SnCa2Ba in Cmcm, +0.8% biaxial strain in the (001) plane by DFT (PBEsol) → calculated band gap 0.00 eV
NbTlBa2O6 in I4/m by DFT (PBEsol) → enthalpy of formation -2.49 eV atom⁻¹